r2SCAN+rVV10 predicts that a surface Hf atom (bonded to 6 O, and to I of the adsorbate; 1.9 Å below the adsorbate-free surface's top heavy atom) beside intact adsorbed HI on surface-hydroxylated m-HfO2(-111) (2.3 OH_t and 2.3 OH_br per nm²) (adsorbate coverage of 0.76 per nm²) (remark: at best metastable, as a reacted form is lower) has a shortest Hf–O bond length of 2.00 angstrom, a maximum Hf–O bond length of 2.25 angstrom and a length of the Hf-I bond to the adsorbed species of 3.34 angstrom.